{"formula": "Cl_O in low-density a-InGaZnO4 (4.75 g/cm³)", "case": "charge -1, as a chloride ion, with two electrons trapped near it, with Cl bonded to Zn at 2.31 Å, In at 2.76 Å", "xc": "r²SCAN", "remark": "a learned potential made the glass; the ion has left its site, so it's more like an interstitial near a neutral vacancy", "maximum harmonic wavenumber ν̃_max of the defect atoms, host held fixed [cm-1]": 234, "QTAIM charge of that Cl atom [e]": -0.68}
{"formula": "F_O defect in a-In-Ga-Zn-O with a cation ratio of In:Ga:Zn = 1:1:2", "case": "charge -1, as a fluoride ion, with two electrons trapped near it, with F bonded to Zn at 2.05 Å, In at 2.10 Å, Zn at 2.43 Å, Zn at 2.47 Å", "xc": "r²SCAN", "remark": "a learned potential made the glass; in a larger cell the conduction band may take its electrons", "maximum harmonic wavenumber ν̃_max of the defect atoms, host held fixed [cm-1]": 433, "QTAIM charge of that F atom [e]": -0.81}
{"formula": "interstitial F in a non-crystalline In-Ga-Zn mixed oxide (In:Ga:Zn = 2:3:1 by moles of metal)", "case": "charge -1, as a fluoride ion, with F bonded to In at 2.08 Å, In at 2.14 Å, In at 2.63 Å", "xc": "r²SCAN", "remark": "a learned potential made the glass", "maximum harmonic wavenumber ν̃_max of the defect atoms, host held fixed [cm-1]": 449, "QTAIM charge of that F atom [e]": -0.80}